Simulation summary

| Crystal | Symmetry | System | Method | Remark | Result | experimental value |
|---|---|---|---|---|---|---|
| rhombohedral calcium lanthanum zirconium oxide CaLa₂ZrO₆ | No. 146 | cell parameters taken from SrLa₂ZrO₆ | HSE | - | theoretical band-gap energy 5.9 eV | - |
| rhombohedral Ga₃AlBP₅ | No. 160 | uniaxial strain ε = -2.25% along [112̄0] | GGA-PBEsol | - | ΔE vs. the undeformed cell 4.222 meV per atom; applied uniaxial stress (σ > 0 for tension) -3.297 GPa | - |
| hawleyite (CdS) | - | [111] axis strained by +1.5%, remaining dimensions unchanged | vdW-DF2 | - | theoretical minimum vertical band gap 0.590 eV | unstrained CdS (sphalerite, F-43m): band gap = 2.42 eV (298 K) |
| tetragonal scandium copper selenide ScCuSe₂ | No. 113 | - | GAM | doubtful | static relative permittivity 35 | - |
| Sn5Ge4Pb3 | Cm | - | PET-OMat-S (machine-learned potential) | - | cell volume per atom 34 Å³/atom | - |
| orthorhombic Pd-Pt-Cu compound Pd₃Pt₃Cu₂ | No. 71 | - | PET-OMat-S (machine-learned potential) | - | cell volume per atom 15 Å³/atom | - |
| rhombohedral calcium lead sulfide CaPbS₂ | No. 166 | - | r2SCAN+rVV10+SOC | - | cell volume per atom 25 Å³/atom | - |
| TiSnO4 | Cmmm | - | HSE | - | a 6.599 Å; lattice parameter b 6.627 Å; unit-cell parameter c 3.061 Å; theoretical density 5.719 g/cc; average distance from each atom to its closest neighbor 1.975 Å; average distance d_avg from Ti to the 6 nearest atoms 1.965 Å | - |
| triclinic CaTlSbBr₃Cl₃ | No. 1 | - | LDA | doubtful: it includes the strain energy of another functional's geometry | ΔE_mix vs. P312 CaTlSbCl₆ and P312 CaTlSbBr₆ -1.008 meV per atom | - |
| tetragonal Y-Zr-Ir-Al compound YZrIr₂Al | No. 119 | - | HSE | without LO-TO splitting | highest optical phonon frequency at Γ 342 cm-1 | - |
| tetragonal Ti-W-Cu compound TiWCu | No. 129 | - | WC | - | density of states N(E) averaged over approximately EF ± 0.2 eV 0.520 states/eV per atom | - |
| GaAl2B2Sb5 | R3m | - | PET-MAD-S 1.6 (machine-learned potential) | - | C44 34.28 GPa; Poisson's ratio (Hill) 0.246; estimated Vickers hardness (empirical correlation) 5.842 GPa; speed of sound (longitudinal, polycrystalline) 4.750 km s⁻¹; transverse elastic wave velocity in the polycrystal 2.757 km s⁻¹; elastic-constant Debye temperature TD 313.2 K | - |